At the r2SCAN meta-GGA level, F on O's site in alpha-Al2O3 in R-3c (charge -1, F relaxed off the site, like an interstitial beside a vacancy) shows a F–O distance for the 2nd nearest O atom among the neighbors of F and of its initial site of 2.26 Å, a F–O stretching force constant for the 2nd nearest O atom among the neighbors of F and of its initial site of 7.6 eV/Å², an interatomic distance from F to its 3rd nearest O among the neighbours of F and of its original site of 2.32 Å, a F–O stretching force constant for the 3rd nearest O among the neighbors of F and of its initial site of 5.6 eV/Å², an interatomic distance from F to its 3rd nearest Al among the neighbours of F and of its original site of 2.43 Å and a F–Al stretching force constant for the 3rd nearest Al among the neighbors of F and of its initial site of 0.2 eV/Å².